First-principles data

formula & system & theory & remark & d(Cu–P) in the adsorbate [Å] & longest C-P bond length in the adsorbate [Å] & longest Cu-C bond length in the adsorbate [Å] & intra-adsorbate C–C bond length [Å] \\
\hline
Cu(P(CH3)3)Cp adsorbed on Al-terminated θ-CuAl2(001) precovered with 3.3 (Cp) per nm² & slab cell with a surface area of 1.83 nm² & rev-vdW-DF2 & the search may have missed a lower arrangement of the layer & 2.11 & 1.84 & 2.22 & 1.43 \\